{"formula": "NaK2Rb2F5", "sg": "C2/m", "xc": "r2SCAN meta-GGA", "static k value": 7.6}
{"formula": "SrCu2O2", "sg": "I41/amd", "xc": "r2SCAN+D4", "static k value": 13.3}
{"formula": "BaAgSi2P3", "sg": "P21/m", "case": "cell parameters taken from BaCuSi2P3", "xc": "DFT (PBEsol)", "remark": "doubtful", "static k value": 17.2}
{"formula": "tetragonal barium peroxide", "case": "+0.75% uniaxial strain parallel to [001]", "xc": "r2SCAN+D3(BJ)-ATM", "static k value": 13.7, "observed": "unstrained BaO2 (C11, I4/mmm): static permittivity = 10.7 (at 2 MHz)"}
{"formula": "MgGeSe2", "sg": "P-3m1", "xc": "DFT (PBEsol)", "remark": "doubtful", "static k value": 52.5}
{"formula": "OsP4 (osmium tetraphosphide)", "sg": "C2221", "xc": "DFT (PBEsol)", "remark": "doubtful", "static k value": 23.2}
{"formula": "Mg2TeO5", "sg": "Cmcm", "xc": "r2SCAN meta-GGA", "static k value": 9.6}
{"formula": "Rb4SnPbAs4", "sg": "I222", "xc": "DFT (PBEsol)", "remark": "doubtful", "static k value": 14.4}
{"formula": "NaBiHf2O6", "sg": "R3", "case": "+1% uniaxial strain along [11-20]", "xc": "r2SCAN meta-GGA", "static k value": 31.9}
{"formula": "CsYSeTe", "sg": "R3m", "case": "cell parameters taken from CsAcSeTe", "xc": "r2SCAN meta-GGA", "static k value": 19.2}
{"formula": "CuAg3Si2Se6", "sg": "P1", "xc": "DFT (PBEsol)", "remark": "doubtful", "static k value": 12.8}
{"formula": "Be4Si3CN8", "sg": "C2", "case": "uniaxial strain ∥ [001]: -3.6%, transverse dimensions constant", "xc": "DFT (PBEsol)", "static k value": 8.5}
{"formula": "LiIrSe2", "sg": "P-3m1", "xc": "r2SCAN+D3(BJ)-ATM", "remark": "doubtful", "static k value": 16.4}
{"formula": "MgB2C2", "sg": "Pnnm", "xc": "DFT (PBEsol)", "static k value": 13.2}
{"formula": "Ba3Lu4O9", "sg": "R3", "case": "-2.4% biaxial strain in the (10-10) plane", "xc": "DFT (PBEsol)", "static k value": 23.7}
{"formula": "KHI2", "sg": "I4/mcm", "case": "-1.5% equibiaxial strain in (001)", "xc": "DFT (PBEsol)", "static k value": 8.6}
{"formula": "InGaAlBN4", "sg": "I-4", "xc": "DFT (PBEsol)", "static k value": 11.4}
{"formula": "Zn6SeTe5", "sg": "R3", "xc": "DFT (PBEsol)", "remark": "doubtful", "static k value": 11.0}
{"formula": "AcSCl", "sg": "F-43m", "case": "+1% biaxial strain in (111), no Poisson relaxation", "xc": "r2SCAN meta-GGA", "static k value": 12.5}
{"formula": "SrCa5P3At3", "sg": "Cm", "xc": "DFT (PBEsol)", "static k value": 12.9}
{"formula": "ZnInPS", "sg": "R3m", "xc": "r2SCAN meta-GGA", "remark": "doubtful", "static k value": 11.1}
{"formula": "CuPN2", "sg": "I-42d", "case": "-1.6% equibiaxial strain in (110)", "xc": "r2SCAN+D3(BJ)", "static k value": 10.0}
{"formula": "CuZnHgBS4", "sg": "I-4", "xc": "DFT (PBEsol)", "remark": "doubtful", "static k value": 13.2}
{"formula": "CaTiF6 (calcium hexafluorotitanate)", "sg": "Fm-3m", "case": "+2% uniaxial strain parallel to [110]", "xc": "r2SCAN meta-GGA", "static k value": 5.9}